Calculated properties

We ran r2SCAN meta-GGA on ThIrPd2 (space group P4/mmm, No. 123) and found that its theoretical VBM–CBM gap is 0.00 eV.

When Tl4(BO3)Cl (space group Amm2, No. 38) is calculated with HSE06 hybrid DFT, the theoretical VBM–CBM gap is 2.16 eV.

When LiSrAs (space group Pnma, No. 62) is calculated with DD-r2SCANH with spin-orbit coupling, the theoretical VBM–CBM gap is 1.86 eV.

We ran HSE06 hybrid DFT on Ca3La2Ge3O12 (space group Ia-3d) and found that its theoretical VBM–CBM gap is 4.78 eV.

When KBaBi (space group Pnma, No. 62) is calculated with HSE06+D3, the theoretical VBM–CBM gap is 1.03 eV.

When KSnP (space group P3m1, No. 156) is calculated with DD-RSH-CAM with spin-orbit coupling, the theoretical VBM–CBM gap is 1.65 eV.

We ran HSE06 hybrid DFT on Ag2Cd5In4Se12 (space group I222, No. 23) and found that its theoretical VBM–CBM gap is 1.38 eV.

We ran HSE06 hybrid DFT on Sr4Ga(CN2)N3 (space group P21/c) and found that its theoretical VBM–CBM gap is 2.57 eV.